Calculated properties

compound; symmetry; system; functional; ΔHf [eV per atom]; lab value
YRhIn5; P4/mmm; -; r²SCAN; -0.54; -
tetragonal double perovskite Sr2CdWO6; -; -; r²SCAN; -2.62; -
La3MgAlS7; P6_3; -; HSEsol; -2.11; -
LiSr4B3N6; Im-3m; -; r²SCAN; -1.29; -
Ag2Zn7; Cmcm; -; r²SCAN; -0.04; -
matlockite-type GdOCl; -; -; r²SCAN; -3.38; formation enthalpy -983.7 kJ/mol (tetragonal, 298 K)
BaPd2Zn3; P6/mmm; -; r²SCAN; -0.48; -
Ba2PN3; Cmce; -; r²SCAN; -1.07; -
LaMg4Sn2; P4_2/mnm; -; r²SCAN; -0.41; -
Zn2InPN4; Pc; -; HSE06; -0.35; -
CeScSi; I4/mmm; -; r²SCAN+rVV10; -0.64; -
Ag12Zn11AuIn12Se36; Cm; -; r²SCAN+rVV10; -0.56; -
V2TeSe3; Pm; -; r²SCAN+rVV10; -0.77; -
CuGe64Cl; R3m; no spin; r²SCAN; 0.06; -
Fe7GaAl4; P-3m1; -; r²SCAN; -0.17; -
Mg2ZnAs2; P3m1; -; r²SCAN; -0.60; -
La4Se2Cl3; P-3m1; -; r²SCAN+rVV10; -2.27; -
NaAgGeO3; P2_12_12_1; -; r²SCAN; -1.42; -
Ba2ThHf6O16; R-3; -; r²SCAN; -3.69; -
Sr3Al2O6; R-3m; -; r²SCAN; -3.20; Sr3Al2O6 (Pa-3): formation enthalpy -3544.7 kJ/mol (298 K)
baddeleyite-type TaON; -; -; HSE06; -2.03; -
W2Si; I4/mcm; -; r²SCAN; -0.13; -
Ba3P4; Fdd2; -; r²SCAN+rVV10; -1.19; -
ScHfRu2; Fm-3m; -; r²SCAN+rVV10; -0.76; -
wurtzite ZnTe; -; -; r²SCAN+rVV10; -0.53; ZnTe (zincblende, F-43m): formation enthalpy -120.5 kJ/mol (298 K)
CaMg7Cd8Te8Se8; P1; -; HSEsol; -0.96; -
Sr7HfN6; Pbcn; -; r²SCAN; -0.96; -
Li2CdGeS4; Pmn21; -; r²SCAN+rVV10; -1.00; -
ErNiAl; P-62m; -; r²SCAN; -0.64; -
HfTi7N8; Fm-3m; -; r²SCAN; -1.92; -
Li2Ni3AlO6; C2; -; r²SCAN+U; -1.92; -
DyCrO4; I41/amd; -; HSE06; -2.59; -